Simulation summary

r2SCAN+rVV10 run on wurtzite BN, 180° domain wall, (31-40) wall plane, an IDB* with a kink every 3½ cells, whose step moves those kinks, at +2% biaxial strain across the polar axis finished: mean bond length of B (inside a domain) = 1.583 Å, mean bond length of B (at the wall) = 1.577 Å, mean bond length of B (at the moving wall's transition state) = 1.574 Å